DFT results

## Zr4C2SbS (P-6m2, #187), (11-20) face, 8.5 Å film
SG4 results
remark: doubtful: it includes the strain energy of another functional's geometry
surface energy σ: 2.21 J/m²

## KAg3CdC6N6 (P312, #149), H_i^{0} center, 34-atom cell
r2SCAN+rVV10 results
total spin magnetic moment of the cell: 1 Bohr magnetons
largest atomic spin magnetic moment: 0.228 Bohr magnetons

## CuTeSe (P213, #198), P_Se center, 25% P
v2-sregTM results
density of electronic states g(E) within roughly 0.4 eV on either side of the Fermi level: 0.636 states/eV per atom

## CaRh3GaGe (P-6m2, #187), V_Ca^{0} center, 36-atom cell
DFT-r2SCAN results
average nearest-neighbor outward relaxation at the defect site: -0.037 Å
largest displacement of a host atom: 0.613 Å

## corundum-type Mg4Ta2O9
DFT-PBEsol results
formation energy from the elements: -2.93 eV atom⁻¹

## hexagonal YGaO3 (P63cm), P substituting for Ga, 1 in 6
DD-r2SCANH results
calculated largest energy gap near the Fermi level: 4.414 eV
calculated gap between the highest occupied and lowest unoccupied levels: 4.414 eV

## In2Te5 (diindium pentatelluride) (P1, #1), Mn_In center (site 2 of 2), 1 in 8
r2SCAN+D3(BJ) results
lattice parameter along the a axis: 4.333 Å
unit cell dimension b: 8.488 Å
lattice parameter c: 13.66 Å
average nearest-neighbor distance at the 4-coordinate dopant site: 2.757 Å
relative change in mean atomic volume: -1.236 %

## Sc2AsSe (P4/mmm, #123), V_As^{0} center, 32-atom cell
r2SCAN+SOC results
density of electronic states g(E) within roughly 0.4 eV on either side of the Fermi level: 0.451 states/eV per atom

## AmOBr (P4/nmm), neutral Cu interstitial, 24-atom cell
HISS results
total spin magnetic moment of the cell: 49 Bohr magnetons
largest atomic spin magnetic moment: 5.442 Bohr magnetons

## Cd5ZnTe6 (R3, #146)
DFT-r2SCAN results
lattice parameter along the a axis: 7.927 Å
lattice parameter c: 22.53 Å

## double perovskite Ca2CrSbO6, (010) face, 8.3 Å film
WC results
work function Φ: 4.34 eV

## Pd2Mn2PtNi2 (Amm2, #38)
DFT-PBEsol results
remark: not the ground state
Mn–neighbour distance averaged over the 12 closest atoms: 2.675 Å